Mg2GaGe (P21/m) was studied in PBEsol (remark: without LO-TO splitting), where its highest phonon wavenumber at q = 0 (without LO–TO splitting) equals 278 cm^-1.
A neutral Si vacancy in Y3Si2 (P4/mbm) (30-atom cell, Y-rich) was studied in r2SCAN+rVV10, where its E_form equals 0.69 eV.